Calculated properties

crystal  space group  observed  method  result
BaAg2SiTe4  I-42m  -  r2SCAN+rVV10  density 5.88 g/cm³; energy above competing phases 16 meV/atom; cohesive energy 3.54 eV/atom
Gd2FeIrB4  P21/m  -  r2SCAN+rVV10  density 10.25 g/cm³; energy above competing phases 45 meV/atom; cohesive energy 6.37 eV/atom; states at Fermi level 0.22 per eV per atom
SmRhS3  Pnma  -  r²SCAN  density 6.23 g/cm³; energy above competing phases 17 meV/atom
Tb2Ni6CdAl8Si  Cmmm  -  r²SCAN  density 6.26 g/cm³; states at Fermi level 0.328 per eV per atom
Ba5SrTe2O12  I41/a  -  r2SCAN+rVV10  density 6.23 g/cm³; energy above competing phases 18 meV/atom; cohesive energy 5.21 eV/atom
HfTa2As2Se  P-6m2  -  r²SCAN  density 11.76 g/cm³; energy above competing phases 158 meV/atom; cohesive energy 5.85 eV/atom; states at Fermi level 0.31 per eV per atom
KNb3O6F3  C2  -  GGA-PBEsol  density 4.16 g/cm³; energy above competing phases 17 meV/atom; states at Fermi level 0.23 per eV per atom
delafossite CuNbN2  -  -  r²SCAN  density 6.18 g/cm³; energy above competing phases 137 meV/atom; cohesive energy 5.56 eV/atom
Fe4CoGe2  R-3m  -  r²SCAN  density 8.37 g/cm³; energy above competing phases 100 meV/atom; cohesive energy 4.45 eV/atom; states at Fermi level 0.53 per eV per atom
GeSe  Cmcm  GeSe (orthorhombic, Pnma): density 5.52 g/cm³  r2SCAN+D4  density 4.74 g/cm³; energy above competing phases 21 meV/atom; states at Fermi level 0.07 per eV per atom
KTl3Cu4O4  C2  -  r2SCAN+U  density 7.00 g/cm³; energy above competing phases 15 meV/atom
EuTa2WS6  P-6  -  r²SCAN  density 7.06 g/cm³; energy above competing phases -7 meV/atom; cohesive energy 5.79 eV/atom
Li2Rh3Si5  Ibam  -  r²SCAN  density 5.14 g/cm³; energy above competing phases 48 meV/atom; cohesive energy 4.87 eV/atom; states at Fermi level 0.27 per eV per atom
LiThAgAs2  P3m1  -  r²SCAN  density 7.33 g/cm³; energy above competing phases -4 meV/atom; cohesive energy 4.20 eV/atom
Ga4Al5BiSb6As2  P1  -  r²SCAN  density 4.97 g/cm³; energy above competing phases 36 meV/atom; cohesive energy 3.20 eV/atom
Li12MgZn12Ga4Ge16  I-43m  -  r²SCAN  density 4.73 g/cm³; cohesive energy 2.61 eV/atom; states at Fermi level 0.416 per eV per atom